{"compound": "MgScRh", "space_group": "I4mm", "method": "optPBE-vdW", "bulk modulus B0 [GPa]": 73}
{"compound": "monoclinic Pb5SSe4", "space_group": "C2/m, no. 12", "method": "DFT-r2SCAN", "heat of formation [eV/atom]": -0.7}
{"compound": "Zr3C2", "space_group": "P-3m1", "method": "PET-MAD-S 1.6 (machine-learned potential)", "softest optical mode frequency at q = 0 (negative if unstable) [cm-1]": 117.7}
{"compound": "monoclinic Ag2PbCl4", "space_group": "C2/m, no. 12", "method": "GFN1-xTB (tight binding)", "bulk modulus B0 [GPa]": 26}